Calculated properties

[DFT-LDA] SrAl2Ga2S7 (P-1) (remark: doubtful: it includes the strain energy of another functional's geometry): mixing energy relative to SrGa4S7 and SrAl4S7 in the C2/c structure = 2.043 meV/atom